Computed values

According to ωB97X-D3(BJ), gaseous WHCl3⁻ (quartet, anion of: trichlorohydridotungsten) has a R_W–H of 1.705 Å, a W–Cl distance (center to ligand) of 2.364 Å, a smallest ∠(Cl–W–Cl) of 91 degrees, a largest Cl–W–Cl bond angle of 129 degrees, a smallest Cl–W–H bond angle of 91 degrees and a max. bond angle Cl-W-H of 107 degrees. At the ωB97X-D3(BJ) level, the gas-phase insertion WH2Cp2 + SiH2 → WH(SiH3)Cp2 shows a W–H bond distance (reacting bond, first reactant) of 1.70 Å, a Mayer bond order of the first reactant's reacting tungsten–hydrogen bond of 0.90 and a Hirshfeld partial charge on the W atom of the first reactant of 0.17 e. According to ωB97X-D3(BJ), the gas-phase protolysis WH2Cp2 + N2H4 → WH(NH2NH)Cp2 + H2 has a W–H bond distance (reacting bond, first reactant) of 1.70 Å, a Mayer bond order of the first reactant's reacting tungsten–hydrogen bond of 0.90, a Hirshfeld partial charge on the W atom of the first reactant of 0.17 e, an internuclear distance of the reacting H–N bond in the second reactant of 1.02 Å and a Mayer bond order of the reacting H-N bond in the second reactant of 0.99. According to ωB97X-D3(BJ), gaseous WHF4 (name: tetrafluorohydridotungsten) has a R_W–H of 1.673 Å, a length of the shortest bond between central W and ligand F of 1.820 Å, a maximum W–F distance (central atom to ligand) of 1.892 Å, a smallest ∠(F–W–F) of 90 degrees, a largest F–W–F bond angle of 179 degrees and a smallest F–W–H bond angle of 91 degrees. According to ωB97X-D3(BJ), gaseous WH2Cl2 (name: dichlorodihydridotungsten) has a W–H distance (center to ligand) of 1.692 Å, a W–Cl distance (center to ligand) of 2.244 Å, a Cl–W–Cl interatomic angle of 121 degrees, a smallest Cl–W–H bond angle of 108 degrees, a max. bond angle Cl-W-H of 109 degrees and a H–W–H interatomic angle of 99 degrees. According to r2SCAN, the W-H pair (W on Cu's site and interstitial H) in Cu (Fm-3m) (108-site supercell) has a W–H distance in the lowest-energy configuration found of 1.88 Å. At the ωB97X-D3(BJ) level, gas-phase ligand exchange between WF6 and BH3 to form WHF5 and BH2F shows a length of the newly formed W–H bond in the first product of 1.71 Å, a Mayer bond order between the newly bonded W and H atoms in the first product of 0.95, a Hirshfeld charge q(W) in the first product of 0.91 e, a B-F bond length in the second product (bond formed by the reaction) of 1.32 Å, a BO_Mayer(B–F) of the new bond in product 2 of 1.21 and a B Hirshfeld charge (product 2) of 0.26 e.